Simulation summary

PBEsol on HSE06 geometries run on SiO2 on (001) silicon, Si dangling bond (backed by three Si, a model of the Pb1 centre) with added S (charge 0; spin moment 1 μB; 0.3 Å into the Si from the interface; nearest its centre are Si at 1.0 Å, S at 1.0 Å and Si at 2.2 Å) in a stack (remark: atoms' shifts narrowly missed their lab check; one small model of the interface) finished: defect-induced initial-state Si 2p CLS of a single atom at 4.0 Å from the centre of the defect = 0.13 eV, defect-induced initial-state O 1s CLS of a single atom at 4.0 Å from the centre of the defect = -0.06 eV, defect-induced initial-state O 1s CLS of a single atom at 4.2 Å from the centre of the defect = 0.07 eV, defect-induced initial-state Si 2p CLS of a single atom at 4.4 Å from the centre of the defect = 0.02 eV, defect-induced initial-state O 1s CLS of a single atom at 4.4 Å from the centre of the defect = -0.06 eV
harmonic transition-state theory on RPBE//rev-vdW-DF2 run on surface reaction W(CO)4_ads → W(CO)3_ads + CO_ads over W(110) finished: log10(k_rev/s⁻¹) at 300 °C, per site at unit coverages = 6.4
LAK on r²SCAN geometries run on amorphous 1:4:1 indium-gallium-zinc oxide, O atom (bonded to 2 Ga and 1 Zn; 3.99 Å from the defect) at interstitial H (charge -1; as a hydroxyl; nearest metals Ga at 2.3 Å, Ga at 2.5 Å, Ga at 2.5 Å, Ga at 2.6 Å and Ga at 2.7 Å) (remark: such values missed their lab check; a learned potential made the glass; it may ionize in a larger cell; metals trap two of the electrons, and in HSE06 such forms are almost never as stable as charge +1) finished: C_Q(¹⁷O) = 4.42 MHz
rev-vdW-DF2 run on NO on acac-precovered Mo(110) (2.3 acac/nm²), 1.75 nm² cell, acac: acetylacetonate (remark: the layer has a lower arrangement that the search missed) finished: d_min(N–Mo), adsorbate N to surface Mo = 1.95 angstrom, d_min(O–Mo), adsorbate O to surface Mo = 2.09 angstrom, d(N–O) in the adsorbate = 1.46 angstrom
r²SCAN+rVV10//rev-vdW-DF2 run on surface dissociation step CH2CHCH2* + * → CH2CHCH* + H* on N/Ti-terminated TiN(100) (remark: the same calculation in rev-vdW-DF2 missed its lab check) finished: activation energy from the adsorbed reactant = 1.95 eV
ωB97M-V/SMD//B3LYP-D4 with no outer waters run on aqueous conversion of [Bi(C6H4O7)(H2O)3]⁻ (distorted pentagonal pyramidal, singlet, ligand bound by 1 alcohol O and 2 carboxyl O) to [Bi(C6H4O7)(H2O)2]⁻ (square pyramidal, singlet, ligand bound by 1 alcohol O and 2 carboxyl O), balanced by liquid water; ligand, in any protonation state: citrate (remark: not checked against measurements) finished: standard free energy change ΔG° at 25 °C = -8.2 kJ mol⁻¹
HSE run on beta-gallium(III) oxide, strontium substituting for gallium (Sr_{Ga}), charge 0, spin 1/2, on the Ga site with 6 O at a mean 2.00 Å, about C1 symmetry, nucleus: Sr with 7 O at 2.25 to 2.95 Å, part of the defect, 2.39 Å from the atom with the most spin (remark: a lower, rearranged state exists) finished: f-electron spin density integrated over the atomic PAW sphere = 0.001 electrons
r²SCAN run on c-silicon, sulfur–platinum complex (S_{Si}–Pt_{Si}), in its lowest form at each charge finished: relaxation volume for q = +2, EF at the VBM = -3.2 Å³, V_rel (q = +2, EF = CBM) = -8.8 Å³, biaxial strain coefficient of the formation energy ((001) plane, tensile strain positive) in charge state +2, Fermi energy at the valence-band maximum = 24 meV/%, strain derivative of the defect formation energy for uniaxial stress along [110] (tensile strain positive), charge state +2, EF at the VBM, minimum over defect orientations = -52 meV/%, upper limit over orientations of the formation energy vs. tensile strain slope, uniaxial stress along [110], charge +2, Fermi energy at the valence band edge = 74 meV/%
HSE06 on r²SCAN geometries run on boron nitride, recoiling N atom, hexagonal BN structure, bonded to 3 B, 192-atom cell at 0 K, at r2SCAN+rVV10's lattice, kicked along [0.76 -1 0.24 -0.22], 24° from pointing at a bonded neighbour, on a line that passes 0.6 Å from the B atom 1.3 Å ahead, one trajectory after a recoil of 32.6 eV (remark: not checked against measurements) finished: excess potential energy ΔE_pot over the pristine lattice at the trajectory's highest-energy snapshot = 22.96 eV
r²SCAN+rVV10 on rescaled rev-vdW-DF2 geometries run on Sc in place of one Ti atom 2.8 Å below the Si/Ti-terminated C54-TiSi2(131) surface, axes a < b < c (remark: the same calculation in rev-vdW-DF2 missed its lab check on pure metals) finished: substitution energy of Sc for Ti relative to bulk Sc and bulk Ti = 0.81 eV, E_segr from a like site at 4.6 Å depth to this site (negative if exothermic) = 0.00 eV
GGA-PBEsol run on Ir(111) with a (2×2) O adlayer at quarter-monolayer coverage in fcc hollows, band of the C-H stretch of CH bonded to two C and Ru (the lower in wavenumber of 2 such; one mode per cell) at the reacting site after the step Ru(EtCp)2 → C14H17Ru* + H* (Ru(EtCp)2 dissociates at a C-H bond of an ethyl's CH3), 1.0 nm² cell (remark: such values missed their lab check in r2SCAN+rVV10; the product may have lower forms) finished: harmonic frequency = 3059 1/cm
DD-r²SCAN run on wurtzite zinc(II) oxide in P6_3mc, antimony substituting for zinc (Sb_{Zn}), net spin 1 μB at charge +2 and 0 μB at charge +1 (remark: one charge is never the lowest (negative U)) finished: E(2+/+) - E_VBM = 1.85 eV, E_CBM - E(2+/+) = 1.50 eV